At the transition-state theory on optB88-vdW//r²SCAN+rVV10 level, the reaction MoCl5 → MoCl4* + Cl* at a full inhibitor layer of (dimethylamino)dimethyl(octyl)silane (bound by SiMe2(nOct)(NMe2) → SiC11H26N* + CH3*; 1.3 per nm²), less one molecule per cell, on clean tungsten (110) surface (surface cell area 1.48 nm², p = 10 Pa) (remark: not checked against measurements; from a constrained structure, not a true saddle; other bonds change too; the inhibitors move aside, over an unknown barrier; the product can fall back, so it assumes a further step that takes 1 s; with estimated vibrations) shows a log10(r_net / s⁻¹) per site at 250 °C, competing reactions neglected of 1.1, a log10(r_net / s⁻¹) per site at 400 °C, competing reactions neglected of 1.1 and a log10(r_net / s⁻¹) per site at 550 °C, competing reactions neglected of 1.1.

According to transition-state theory on optB88-vdW//r²SCAN+rVV10, the reaction Mo(cht)(CO)3 → C10H7MoO3* + H* (by C-H scission; Mo(cht)(CO)3 = tricarbonyl(cycloheptatriene)molybdenum) on clean copper (111) surface (surface cell area 0.88 nm², p = 10 Pa) (remark: r2SCAN+rVV10 missed its lab check on sticking probabilities; assumes that the H is carried off; crowded by its periodic images; the adsorbed molecule has a nearly broken bond) has a log10(r_net / s⁻¹) per site at 150 °C, competing reactions neglected of 1.1, a log10(r_net / s⁻¹) per site at 250 °C, competing reactions neglected of 0.6, a log10(r_net / s⁻¹) per site at 350 °C, competing reactions neglected of 0.4 and a log10(r_net / s⁻¹) per site at 450 °C, competing reactions neglected of 0.2.

At the transition-state theory on rev-vdW-DF2//r²SCAN+rVV10 level, the reaction O-H* + HfCl4 → O-HfCl3* + HCl on disordered RuO2/Ru(0001) with 3.8 OH nm⁻², a stand-in for ruthenium's native oxide (surface cell area 1.57 nm², p = 10 Pa) (remark: this method missed its lab check on sticking probabilities; a structure isn't fully relaxed; includes a change of the surface's moments; its electronic state is in doubt; one patch of a glass that a learned potential made; with estimated vibrations) shows a log10(r_net / s⁻¹) per site at 150 °C, competing reactions neglected of 0.5, a log10(r_net / s⁻¹) per site at 250 °C, competing reactions neglected of 2.6, a log10(r_net / s⁻¹) per site at 350 °C, competing reactions neglected of 3.1 and a log10(r_net / s⁻¹) per site at 450 °C, competing reactions neglected of 2.5.

At the transition-state theory on r²SCAN+rVV10 level, the reaction Ru(tmm)(CO)3 → Ru(tmm)(CO)2* + CO (Ru(tmm)(CO)3 = tricarbonyl(trimethylenemethane)ruthenium) at a full inhibitor layer of tris(dimethylamino)(methyl)silane (bound by SiMe(NMe2)3 + H* → SiC5H15N2* + C2H7N; 1.4 per nm²), less one molecule per cell, on a-SiO2 slab with 4.1 surface OH per nm² (surface cell area 1.45 nm², p = 10 Pa) (remark: not checked against measurements; an unconfirmed saddle; one patch of a glass that a learned potential made; the slab has a lower form; with estimated vibrations) shows a log10(r_net / s⁻¹) per site at 150 °C, competing reactions neglected of -15.2, a log10(r_net / s⁻¹) per site at 250 °C, competing reactions neglected of -12.6 and a log10(r_net / s⁻¹) per site at 350 °C, competing reactions neglected of -10.8.

According to transition-state theory on ωB97M-V//r²SCAN+rVV10, the reaction O-H* + SiMe3(NMe2) → O-SiMe3* + HNMe2 (SiMe3(NMe2) = (dimethylamino)trimethylsilane) on a-WO3 with 4.1 OH/nm² (W native oxide model) (surface cell area 1.46 nm², p = 10 Pa) (remark: r2SCAN+rVV10 missed its lab check on sticking probabilities; a higher saddle may lie on the way; a lower path may exist; no saddle was found; one patch of a glass that a learned potential made; with estimated vibrations) has a log10(r_net / s⁻¹) per site at 150 °C, competing reactions neglected of 4.4, a log10(r_net / s⁻¹) per site at 250 °C, competing reactions neglected of 4.3, a log10(r_net / s⁻¹) per site at 350 °C, competing reactions neglected of 4.2 and a log10(r_net / s⁻¹) per site at 450 °C, competing reactions neglected of 3.9.

At the transition-state theory on r²SCAN+rVV10 level, the reaction C6H6N* + H* → aniline at a full inhibitor layer of aniline (bound by aniline + OH* → C6H6N* + H2O; 2.7 per nm²) on amorphous MoO3 with 4.1 OH per nm² (a model of molybdenum's native oxide) (1.46 nm² cell) (remark: this method missed its lab check on layers' densities and losses; a structure isn't fully relaxed; from a constrained structure, not a true saddle; one patch of a glass that a learned potential made; the loss may only thin the layer; with estimated vibrations) shows a log10(r_net / s⁻¹) per site at 150 °C, competing reactions neglected of 5.3, a log10(r_net / s⁻¹) per site at 250 °C, competing reactions neglected of 6.9, a log10(r_net / s⁻¹) per site at 350 °C, competing reactions neglected of 8.0 and a log10(r_net / s⁻¹) per site at 450 °C, competing reactions neglected of 8.7.

At the transition-state theory on r²SCAN+rVV10 level, the reaction BuSH → SBu* + H* (by S-H scission; BuSH = butanethiol) on H-covered Co(0001) (1 ML, fcc sites) (surface cell area 0.84 nm², p = 10 Pa) (remark: this method missed its lab check on sticking probabilities; assumes that the H is carried off) shows a log10(r_net / s⁻¹) per site at 150 °C, competing reactions neglected of -3.9, a log10(r_net / s⁻¹) per site at 250 °C, competing reactions neglected of -3.3, a log10(r_net / s⁻¹) per site at 350 °C, competing reactions neglected of -2.9 and a log10(r_net / s⁻¹) per site at 450 °C, competing reactions neglected of -2.6.

At the transition-state theory on optB88-vdW//r²SCAN+rVV10 level, the reaction [C4H12NSi]* + Ru(EtCp)2 → EtCp* + [C4H12NSi]Ru(EtCp)* (Ru(EtCp)2 = bis(ethylcyclopentadienyl)ruthenium) at a full inhibitor layer of bis(dimethylamino)dimethylsilane (bound by SiMe2(NMe2)2 + H* → SiC4H12N* + C2H7N; 2.3 per nm²) on hydroxylated monoclinic ZrO2(-111) facet bearing 4.5 bridging OH groups per square nanometer (surface cell area 1.33 nm², p = 10 Pa) (remark: not checked against measurements; from a constrained structure, not a true saddle; the final products' energy is unknown; the reference layer relaxed to a lower form; with estimated vibrations) shows a log10(r_net / s⁻¹) per site at 150 °C, competing reactions neglected of -60.7, a log10(r_net / s⁻¹) per site at 250 °C, competing reactions neglected of -49.5 and a log10(r_net / s⁻¹) per site at 350 °C, competing reactions neglected of -41.8.

According to transition-state theory on optB88-vdW//r²SCAN+rVV10, the reaction [C4H9S]* + Ru(tmm)(CO)3 → [C4H9S]Ru(tmm)(CO)2* + CO (Ru(tmm)(CO)3 = tricarbonyl(trimethylenemethane)ruthenium) at a full inhibitor layer of butanethiol (bound by BuSH + OH* → C4H9S* + H2O; 3.1 per nm²), less one molecule per cell, on amorphous Ta2O5 with 4.7 OH per nm² (1.27 nm² cell, gas at 10 Pa) (remark: not checked against measurements; an unconfirmed saddle; one patch of a glass that a learned potential made; the slab has a lower form; with estimated vibrations) has a log10(r_net / s⁻¹) per site at 150 °C, competing reactions neglected of -10.9, a log10(r_net / s⁻¹) per site at 250 °C, competing reactions neglected of -8.7 and a log10(r_net / s⁻¹) per site at 350 °C, competing reactions neglected of -7.5.

According to transition-state theory on r²SCAN+rVV10, the reaction CF3C2H4SH → C3H4F3S* + H* (by S-H scission, on the surface's metal atoms) on bare TiN(100) (1.16 nm² cell, gas at 10 Pa) (remark: this method missed its lab check on sticking probabilities; a structure isn't fully relaxed; assumes that the H is carried off) has a log10(r_net / s⁻¹) per site at 150 °C, competing reactions neglected of 4.3, a log10(r_net / s⁻¹) per site at 250 °C, competing reactions neglected of 3.9, a log10(r_net / s⁻¹) per site at 350 °C, competing reactions neglected of 3.3 and a log10(r_net / s⁻¹) per site at 450 °C, competing reactions neglected of 2.8.

According to transition-state theory on optB88-vdW//r²SCAN+rVV10, the reaction SiH3(nBu) → C4H11Si* + H* (by C-H scission; SiH3(nBu) = butylsilane) on clean ruthenium (0001) surface (surface cell area 1.01 nm², p = 10 Pa) (remark: r2SCAN+rVV10 missed its lab check on sticking probabilities; other bonds change too; with estimated vibrations) has a log10(r_net / s⁻¹) per site at 150 °C, competing reactions neglected of 4.4, a log10(r_net / s⁻¹) per site at 250 °C, competing reactions neglected of 4.4, a log10(r_net / s⁻¹) per site at 350 °C, competing reactions neglected of 4.4 and a log10(r_net / s⁻¹) per site at 450 °C, competing reactions neglected of 4.3.

According to transition-state theory on r²SCAN+rVV10, the reaction Mo(CO)6 → Mo(CO)5* + CO at a full inhibitor layer of trichloro(propyl)silane (bound by Si(nPr)Cl3 + H* → SiC3H7Cl2* + HCl; 2.6 per nm²) on amorphous Si3N4 with 4.3 NH2 and 4.3 NH per nm² (1.16 nm² cell, gas at 10 Pa) (remark: not checked against measurements; its edge-sharing tetrahedra may be unusually reactive; one patch of a glass that a learned potential made; the slab has a lower form; with estimated vibrations) has a log10(r_net / s⁻¹) per site at 150 °C, competing reactions neglected of -22.3, a log10(r_net / s⁻¹) per site at 250 °C, competing reactions neglected of -18.1 and a log10(r_net / s⁻¹) per site at 350 °C, competing reactions neglected of -15.2.